Calculated properties

r2SCAN shifted to the HSE06 gap run on Ca₃SbN [P6₃/mmc] finished: calculated absorption onset relative to the band gap = 0.30 eV, energy at which direct absorption first reaches 10 per micrometre = 2.40 eV, linear absorption coefficient (direct transitions, 589 nm) = 8.8 per μm, photovoltaic efficiency limit of a 0.5 μm film from direct optical transitions = 23.5 %
r2SCAN+rVV10 shifted to the HSE06 gap run on LuCmTe₃ [Cmcm] finished: calculated absorption onset relative to the band gap = 0.83 eV, energy at which direct absorption first reaches 10 per micrometre = 2.01 eV, linear absorption coefficient (direct transitions, 589 nm) = 11 per μm, photovoltaic efficiency limit of a 0.5 μm film from direct optical transitions = 8.8 %
r2SCAN shifted to the HSE06 gap run on PtS [P4₂/m] finished: calculated absorption onset relative to the band gap = 0.36 eV, energy at which direct absorption first reaches 10 per micrometre = 2.25 eV, linear absorption coefficient (direct transitions, 589 nm) = 9.1 per μm, photovoltaic efficiency limit of a 0.5 μm film from direct optical transitions = 23.3 %
r2SCAN shifted to the HSE06 gap run on Fe₂HfThH₆ [R3̄m] finished: calculated absorption onset relative to the band gap = 0.00 eV, energy at which direct absorption first reaches 10 per micrometre = 1.58 eV, linear absorption coefficient (direct transitions, 589 nm) = 36 per μm, photovoltaic efficiency limit of a 0.5 μm film from direct optical transitions = 33.0 %
r2SCAN shifted to the HSE06 gap run on PtPbO₂ [Imma] finished: calculated absorption onset relative to the band gap = 0.05 eV, energy at which direct absorption first reaches 10 per micrometre = 2.63 eV, linear absorption coefficient (direct transitions, 589 nm) = 3.4 per μm, photovoltaic efficiency limit of a 0.5 μm film from direct optical transitions = 23.3 %
r2SCAN+rVV10 shifted to the HSE06 gap run on Zn₂SiTe₄ [I4̄2m] finished: calculated absorption onset relative to the band gap = 0.61 eV, energy at which direct absorption first reaches 10 per micrometre = 2.65 eV, linear absorption coefficient (direct transitions, 589 nm) = 0.00 per μm, photovoltaic efficiency limit of a 0.5 μm film from direct optical transitions = 8.9 %
r2SCAN+rVV10 shifted to the HSE06 gap run on NpNBr [R3̄m] finished: calculated absorption onset relative to the band gap = 0.00 eV, energy at which direct absorption first reaches 10 per micrometre = 1.83 eV, linear absorption coefficient (direct transitions, 589 nm) = 11 per μm, photovoltaic efficiency limit of a 0.5 μm film from direct optical transitions = 27.1 %
r2SCAN shifted to the HSE06 gap run on CuP₂ [P2₁/c] finished: calculated absorption onset relative to the band gap = 0.38 eV, energy at which direct absorption first reaches 10 per micrometre = 2.34 eV, linear absorption coefficient (direct transitions, 589 nm) = 6.0 per μm, photovoltaic efficiency limit of a 0.5 μm film from direct optical transitions = 21.7 %
r2SCAN+rVV10 shifted to the HSE06 gap run on La₂AsN [P2/c] finished: calculated absorption onset relative to the band gap = 0.05 eV, energy at which direct absorption first reaches 10 per micrometre = 1.63 eV, linear absorption coefficient (direct transitions, 589 nm) = 21 per μm, photovoltaic efficiency limit of a 0.5 μm film from direct optical transitions = 22.9 %
r2SCAN+U+rVV10 shifted to the HSE06 gap run on TlBa2MnCl8 [P-1] finished: calculated absorption onset relative to the band gap = 0.04 eV, energy at which direct absorption first reaches 10 per micrometre = 2.63 eV, linear absorption coefficient (direct transitions, 589 nm) = 9.2 per μm, photovoltaic efficiency limit of a 0.5 μm film from direct optical transitions = 23.9 %
r2SCAN shifted to the HSE06 gap run on Ni₂ZrMgSb₂ [I4̄2d] finished: calculated absorption onset relative to the band gap = 0.70 eV, energy at which direct absorption first reaches 10 per micrometre = 1.33 eV, linear absorption coefficient (direct transitions, 589 nm) = 41 per μm, photovoltaic efficiency limit of a 0.5 μm film from direct optical transitions = 6.2 %
r2SCAN+rVV10 shifted to the HSE06 gap run on HgCs₄Sb₂ [R3̄m] finished: calculated absorption onset relative to the band gap = 0.51 eV, energy at which direct absorption first reaches 10 per micrometre = 2.25 eV, linear absorption coefficient (direct transitions, 589 nm) = 2.6 per μm, photovoltaic efficiency limit of a 0.5 μm film from direct optical transitions = 16.8 %